Compound; Space group; System; Method; Remark; Result
stannite Cu2HgGeTe4; I-42m; (100) surface, 15.3 Å film; HSEsol+SOC; -; calculated band gap Eg 0.22 eV
Cr2MnSe4; No. 227; neutral Cr-on-Mn antisite (Cr_Mn), 28 atoms/cell; MS0; -; "net spin magnetisation per cell 43 Bohr magnetons; highest spin magnetic moment among all atomic sites 4.376 Bohr magnetons"
ordered SnS0.75Se0.25Te; No. 156; neutral Se-on-S antisite (Se_S) (site 3 of 3), 36-atom supercell, referenced to the pure elements; rVV10; -; ΔEf 0.10 eV
NbW2Mo2S10; -; sheet; PBEsol; -; "cell length a 3.184 Å; unit-cell edge length b 27.61 Å; thickness excluding van der Waals radii 3.127 Å"
InAl3PAs3; Pmm2; -; DD-RSH-CAM; -; "calculated largest energy gap near the Fermi level 2.006 eV; calculated occupied-unoccupied gap 2.006 eV"
ordered Cd0.2Zn0.8Te; No. 8; neutral Te vacancy defect (Vac_Te) (site 2 of 5), 30-atom supercell, referenced to the pure elements; r²SCAN+D4; doubtful: it includes the strain energy of another functional's geometry; ΔEf 2.75 eV
Ti2Te; I4/mmm; Hf substituting for Ti, 1 in 18; r²SCAN-L; -; substitution energy 0.34 eV
CuPt2Co; No. 139; -; r2SCAN; -; "N(E) within ~0.2 eV of EF 0.907 states/eV per atom; mean magnitude of the group velocity on the Fermi surface 3.695 10⁵ m/s; spin polarisation in the vicinity of the Fermi level -62.35 %; highest spin magnetic moment among all atomic sites 2.180 Bohr magnetons"
CaMgLa2; P4/mmm; Ta substituting for Ca, 1 in 8; r2SCAN; -; "cell length a 4.074 Å; cell length c 8.318 Å; average of the 14 shortest interatomic distances from the doping site 3.743 Å; lattice volume change on a per-atom basis -3.912 %"
Ni2ScLaSi2; No. 164; (11-20) facet, 4.1-Å-thick slab; HSE06; -; N(E) within ~0.2 eV of EF 0.463 states/eV per atom
calcium hexafluorosilicate; No. 148; neutral Ca vacancy defect (Vac_Ca), 32 atoms/cell; PBEsol; -; "net spin magnetisation per cell 2 Bohr magnetons; highest spin magnetic moment among all atomic sites 0.197 Bohr magnetons"
La2SbO2; No. 139; (100) facet, 8.0-Å-thick slab; PBEsol; doubtful; work function Φ 3.00 eV